Calculated properties

formula	theory	remark	result
amorphous Si53B36La11 oxynitride with 48% N	r2SCAN with HSE06's shift	a learned potential made the glass	refractive index (633 nm) 1.798
non-crystalline Al₀.₅₆Si₀.₄₄O₁.₀₁N₀.₄₇	DFT (r2SCAN)	a learned potential made the glass	theoretical electronic gap counting tail states 3.42 eV
non-crystalline HfO₂–SrO–La₂O₃ (55.1 mol% HfO₂, 36.8 mol% SrO, 8.1 mol% La₂O₃)	r2SCAN+rVV10	a learned potential made the glass	density 7.017 g/cm3; tensile modulus 88.0 GPa; average coordination number of the cations 6.20; mean bond length 2.317 angstrom; formation energy per atom -3.60 eV per atom
non-crystalline Si₄₄S₃₄Ge₂₂	r2SCAN with HSE06's shift	a learned potential made the glass	refractive index (1550 nm) 3.116
non-crystalline SnO₂–ZnO–WO₃ (49 mol% SnO₂, 37 mol% ZnO, 14 mol% WO₃)	r2SCAN+rVV10	a learned potential made the glass	density 6.422 g/cm3; tensile modulus 94.7 GPa; average coordination number of the cations 5.21; mean bond length 2.013 angstrom; formation energy per atom -1.80 eV per atom
a-Ti₅₉Al₂₉Zr₁₂	DFT (r2SCAN)	a learned potential made the glass	density 4.434 g/cm3; average coordination number 12.1; mean bond length 2.913 angstrom; formation energy per atom -0.133 eV per atom
non-crystalline Se₆₈As₂₂Ag₁₀	r2SCAN+rVV10	a learned potential made the glass	density 4.862 g/cm3; tensile modulus 18.3 GPa; average coordination number 2.74; mean bond length 2.498 angstrom; formation energy per atom 0.00883 eV per atom
non-crystalline ZnO-SnO₂ (38 mol% SnO₂, balance ZnO)	r2SCAN+rVV10	a learned potential made the glass	density 6.136 g/cm3; tensile modulus 110 GPa; average coordination number of the cations 4.90; mean bond length 2.023 angstrom; formation energy per atom -1.67 eV per atom
non-crystalline Hf₀.₈₆Y₀.₁₄O₁.₃₆N₀.₃₈	r2SCAN+rVV10	a learned potential made the glass	density 9.256 g/cm3; tensile modulus 160 GPa; average coordination number of the cations 6.22; mean bond length 2.153 angstrom; formation energy per atom -3.28 eV per atom
non-crystalline HfO₂–Y₂O₃ (71 mol% HfO₂, 29 mol% Y₂O₃)	r2SCAN with HSE06's shift	a learned potential made the glass	theoretical Tauc optical gap 5.46 eV; refractive index (633 nm) 2.052
non-crystalline SnO₂–Al₂O₃–ZrO₂–ZnO (70.9 mol% SnO₂, 14.3 mol% Al₂O₃, 9.1 mol% ZrO₂, 5.7 mol% ZnO)	r2SCAN with HSE06's shift	a learned potential made the glass	theoretical Tauc optical gap 2.99 eV; refractive index (633 nm) 1.988
a-Co₄₆Fe₂₉Y₁₆B₉	DFT (r2SCAN)	a learned potential made the glass	density 7.040 g/cm3; average coordination number 11.7; mean bond length 2.648 angstrom; formation energy per atom 0.0114 eV per atom
non-crystalline ZnO–Al₂O₃ (83.7 mol% ZnO, 16.3 mol% Al₂O₃)	DFT (r2SCAN)	a learned potential made the glass	zero-frequency dielectric constant 10.8
non-crystalline S₅₄Ge₄₀Te₆	r2SCAN with HSE06's shift	a learned potential made the glass	refractive index (1550 nm) 2.572
non-crystalline Ta₂O₅-HfO₂-Al₂O₃ (molar ratio 70.2:24.6:5.3)	r2SCAN with HSE06's shift	a learned potential made the glass	theoretical Tauc optical gap 4.86 eV; refractive index (633 nm) 2.039
non-crystalline SiO₂–Li₂O–Al₂O₃ (70.1 mol% SiO₂, 19.5 mol% Li₂O, 10.4 mol% Al₂O₃)	r2SCAN+rVV10	a learned potential made the glass	density 2.393 g/cm3; tensile modulus 72.6 GPa; average coordination number of the cations 3.92; mean bond length 1.754 angstrom; formation energy per atom -2.92 eV per atom
non-crystalline HfO₂-TeO₂ (molar ratio 88:12)	r2SCAN with HSE06's shift	a learned potential made the glass	theoretical Tauc optical gap 4.47 eV; refractive index (633 nm) 2.080
non-crystalline Ta₂O₅-Al₂O₃ (molar ratio 78:22)	r2SCAN with HSE06's shift	a learned potential made the glass	theoretical Tauc optical gap 4.71 eV; refractive index (633 nm) 2.029
amorphous Ti68Zr32 oxide	r2SCAN with HSE06's shift	a learned potential made the glass	theoretical Tauc optical gap 4.15 eV; refractive index (633 nm) 2.326
non-crystalline B₅₂H₁₁Si₃₇ (2.140 g/cm3)	r2SCAN+rVV10	a learned potential made the glass	tensile modulus 136 GPa; average coordination number 5.09; mean bond length 1.983 angstrom; formation energy per atom 0.211 eV per atom; pressure -1.9 GPa
amorphous Al43Ge42Si10Ga5 oxide	r2SCAN with HSE06's shift	a learned potential made the glass	theoretical Tauc optical gap 4.66 eV; refractive index (633 nm) 1.687
amorphous Ge31Sb13Se39Te17	r2SCAN+rVV10	a learned potential made the glass	density 5.052 g/cm3; tensile modulus 22.9 GPa; average coordination number 2.78; mean bond length 2.571 angstrom; formation energy per atom -0.101 eV per atom
non-crystalline Al₂O₃–ZrO₂–SiO₂–MgO (35.1 mol% Al₂O₃, 27 mol% ZrO₂, 25.7 mol% SiO₂, 12.2 mol% MgO)	DFT (r2SCAN)	a learned potential made the glass	zero-frequency dielectric constant 9.60
non-crystalline Ga₂O₃–GeO₂–WO₃–MgO (48.1 mol% Ga₂O₃, 23.7 mol% GeO₂, 17.8 mol% WO₃, 10.4 mol% MgO)	r2SCAN+rVV10	a learned potential made the glass	density 5.094 g/cm3; tensile modulus 89.5 GPa; average coordination number of the cations 4.69; mean bond length 1.881 angstrom; formation energy per atom -2.04 eV per atom
non-crystalline Se₅₈Ge₂₃As₁₉	r2SCAN+rVV10	a learned potential made the glass	density 4.253 g/cm3; tensile modulus 17.2 GPa; average coordination number 2.65; mean bond length 2.407 angstrom; formation energy per atom -0.126 eV per atom
non-crystalline As₃₈Ge₃₁Se₃₁	r2SCAN with HSE06's shift	a learned potential made the glass	refractive index (1550 nm) 3.808
non-crystalline La₂O₃–ZrO₂–SrO (25.8 mol% La₂O₃, 49.1 mol% ZrO₂, 25.2 mol% SrO)	r2SCAN with HSE06's shift	a learned potential made the glass	theoretical Tauc optical gap 5.18 eV; refractive index (633 nm) 2.047
a-Co₇₁B₁₅Hf₁₄	DFT (r2SCAN)	a learned potential made the glass	density 9.975 g/cm3; average coordination number 12.1; mean bond length 2.520 angstrom; formation energy per atom -0.0800 eV per atom
non-crystalline HfO₂-SiO₂-TiO₂ (molar ratio 60:32:8)	r2SCAN+rVV10	a learned potential made the glass	density 6.675 g/cm3; tensile modulus 117 GPa; average coordination number of the cations 5.48; mean bond length 1.978 angstrom; formation energy per atom -3.42 eV per atom
non-crystalline SiO₂–Y₂O₃–Ta₂O₅ (56.1 mol% SiO₂, 28.1 mol% Y₂O₃, 15.8 mol% Ta₂O₅)	hybrid DFT (HSE06)	a learned potential made the glass	theoretical electronic gap counting tail states 5.19 eV
non-crystalline Ni₈₄N₁₆	DFT (r2SCAN)	a learned potential made the glass	density 8.283 g/cm3; average coordination number 11.1; mean bond length 2.426 angstrom; formation energy per atom 0.156 eV per atom
non-crystalline ZnO–HfO₂–SiO₂ (72 mol% ZnO, 14 mol% HfO₂, 14 mol% SiO₂)	r2SCAN+rVV10	a learned potential made the glass	density 5.816 g/cm3; tensile modulus 101 GPa; average coordination number of the cations 4.44; mean bond length 1.961 angstrom; formation energy per atom -2.22 eV per atom